Zn4S3Te [I-42m] was studied in Stillinger-Weber (force field), where its elastic constant C44 equals 41.56 GPa, its highest zone-centre vibration of the computed cell equals 446.2 cm⁻¹, its Poisson's ratio (Hill average) equals 0.320, its longitudinal speed of sound in a polycrystal equals 5.359 km/s, its transverse speed of sound in a polycrystal equals 2.757 km/s and its elastic Debye temperature equals 327.6 K.
MgHg3ZnTe5 [R3m] was studied in PET-OMAD-S (machine-learned potential), where its elastic constant C44 equals 10.34 GPa, its Poisson's ratio (Hill average) equals 0.363, its longitudinal speed of sound in a polycrystal equals 2.935 km/s, its transverse speed of sound in a polycrystal equals 1.359 km/s and its elastic Debye temperature equals 142.0 K.
Within vdW-DF-cx, MgCu2GeTe4 [I-42m] is found to have an elastic constant C44 of 23.22 GPa, a Poisson's ratio (Hill average) of 0.341, a longitudinal speed of sound in a polycrystal of 3.748 km/s, a transverse speed of sound in a polycrystal of 1.843 km/s and an elastic Debye temperature of 200.1 K.
Ni3Pd [I4/mmm] was studied in MACE-MPA-0 (machine-learned potential), where its elastic constant C44 equals 113.0 GPa, its Poisson's ratio (Hill average) equals 0.312, its longitudinal speed of sound in a polycrystal equals 5.605 km/s, its transverse speed of sound in a polycrystal equals 2.927 km/s and its elastic Debye temperature equals 424.6 K.
K2Zn2AsSb [P-6m2] was studied in PBEsol, where its elastic constant C44 equals 13.00 GPa, its Poisson's ratio (Hill average) equals 0.231, its longitudinal speed of sound in a polycrystal equals 3.784 km/s, its transverse speed of sound in a polycrystal equals 2.237 km/s and its elastic Debye temperature equals 241.9 K.
MgPo [F-43m] was studied in PBEsol, where its elastic constant C44 equals 12.94 GPa, its Poisson's ratio (Hill average) equals 0.363, its longitudinal speed of sound in a polycrystal equals 2.837 km/s, its transverse speed of sound in a polycrystal equals 1.317 km/s and its elastic Debye temperature equals 133.2 K.
MgYSc2O [P4/mmm] was studied in MACE-MPA-0 (machine-learned potential), where its elastic constant C44 equals 59.84 GPa, its Poisson's ratio (Hill average) equals 0.270, its longitudinal speed of sound in a polycrystal equals 6.328 km/s, its transverse speed of sound in a polycrystal equals 3.551 km/s and its elastic Debye temperature equals 434.1 K.
SrPb2Te3 [P-3m1] was studied in PET-MAD-S 1.6 (machine-learned potential), where its elastic constant C44 equals 34.50 GPa, its Poisson's ratio (Hill average) equals 0.264, its longitudinal speed of sound in a polycrystal equals 3.138 km/s, its transverse speed of sound in a polycrystal equals 1.778 km/s and its elastic Debye temperature equals 178.5 K.
Al4RhNi [I422] was studied in PET-OMat-S (machine-learned potential), where its elastic constant C44 equals 44.37 GPa and its Poisson's ratio (Hill average) equals 0.287.
Within PET-OMAD-S (machine-learned potential), ScAl5N6 [P3m1] is found to have an elastic constant C44 of 74.21 GPa, a Poisson's ratio (Hill average) of 0.289, a longitudinal speed of sound in a polycrystal of 9.550 km/s, a transverse speed of sound in a polycrystal of 5.200 km/s and an elastic Debye temperature of 775.3 K.
Within PET-OMat-S (machine-learned potential), Zr2Au3Ag [P4mm] is found to have an elastic constant C44 of 49.03 GPa and a Poisson's ratio (Hill average) of 0.376.
Within PET-OMAD-S (machine-learned potential), In2GaAlO6 [P-6m2] is found to have an elastic constant C44 of 98.85 GPa, a Poisson's ratio (Hill average) of 0.306, a longitudinal speed of sound in a polycrystal of 6.863 km/s, a transverse speed of sound in a polycrystal of 3.627 km/s and an elastic Debye temperature of 538.5 K.
CsMg4As3 [P4/mmm] was studied in PET-OMAD-S (machine-learned potential), where its elastic constant C44 equals 12.35 GPa, its Poisson's ratio (Hill average) equals 0.234, its longitudinal speed of sound in a polycrystal equals 3.836 km/s, its transverse speed of sound in a polycrystal equals 2.260 km/s and its elastic Debye temperature equals 251.0 K.
Cs4KF5 [I4] was studied in PET-MAD-S 1.6 (machine-learned potential), where its elastic constant C44 equals 4.76 GPa, its Poisson's ratio (Hill average) equals 0.334, its longitudinal speed of sound in a polycrystal equals 2.908 km/s, its transverse speed of sound in a polycrystal equals 1.450 km/s and its elastic Debye temperature equals 164.7 K.
Within PET-OMAD-S+D3(BJ) (machine-learned potential), RbMgSbCl6 [P312] is found to have an elastic constant C44 of 9.81 GPa, a Poisson's ratio (Hill average) of 0.354, a longitudinal speed of sound in a polycrystal of 3.042 km/s, a transverse speed of sound in a polycrystal of 1.445 km/s and an elastic Debye temperature of 157.3 K.
Nb4Rh4Ga2BiSb [I-4] was studied in MACE-MPA-0 (machine-learned potential), where its elastic constant C44 equals 69.11 GPa, its Poisson's ratio (Hill average) equals 0.327, its longitudinal speed of sound in a polycrystal equals 5.223 km/s, its transverse speed of sound in a polycrystal equals 2.648 km/s and its elastic Debye temperature equals 328.9 K.